Compound & Symmetry & System & Theory & E$_{vac}$ − E$_F$ [eV] & observed \\
\hline
KBiO3 & R-3c & (01-12) surface & r2SCAN & 5.4 & - \\
FeMn$_2$N$_3$ & I4/mmm & (112) surface & r2SCAN & 4.0 & - \\
Hf2TaPt6 & Cmcm & (010) surface & r2SCAN & 4.5 & - \\
TbGa3 & P63/mmc & (10-10) surface & r2SCAN & 3.3 & - \\
yttrium hexaboride (YB$_6$) & Pm-3m & (111) surface & r2SCAN & 4.2 & YB6 (Pm-3m): work function 2.22 eV (Richardson work function, thermionic emission) \\
MgNdSb$_2$ & Pbcm & (110) surface & r²SCAN+rVV10 & 4.4 & - \\
BaGa$_4$ & I4/mmm & (110) surface & r²SCAN+rVV10 & 3.4 & - \\
Rb$_3$Te & Pnma & (102) surface & r2SCAN & 2.1 & - \\
Al$_2$CoHf & Cmcm & (010) surface, spin polarization neglected & r2SCAN & 3.5 & - \\
As$_3$SbSn$_2$ & Immm & (010) surface & LDA & 4.4 & - \\
AuMgZn & P4/nmm & (111) surface & r2SCAN & 4.1 & - \\
BaHg$_5$ & P6/mmm & (11-20) surface & r2SCAN & 3.4 & - \\
AlLaO & P4/nmm & (100) surface & r2SCAN & 2.0 & - \\
GaMgRhZr & F-43m & (100) surface & r2SCAN & 3.5 & - \\
Al$_2$As$_2$Sr & P6$_3$/mmc & (10-10) surface & r2SCAN & 3.4 & - \\
HfB & R-3m & (0001) surface & r2SCAN & 4.9 & - \\
LiPdAg6 & Fm-3m & (110) surface & r2SCAN & 4.1 & - \\
AlHf$_2$Nb & Cmcm & (111) surface & r2SCAN & 3.7 & - \\
InIr$_2$Sc & Fm-3m & (110) surface & r2SCAN & 4.4 & - \\
C$_2$CoY & Amm2 & (100) surface, spin polarization neglected & r2SCAN & 2.3 & - \\
FeTe2 & Pa-3 & (110) surface & r2SCAN & 5.0 & - \\
AuLi$_2$ & Fm-3m & (111) surface & PBEsol & 2.9 & - \\
AuPtSr$_2$ & Fm-3m & (211) surface & r²SCAN+rVV10 & 2.5 & - \\
Fe$_2$NiPd & P4/mmm & (111) surface & r2SCAN & 4.8 & - \\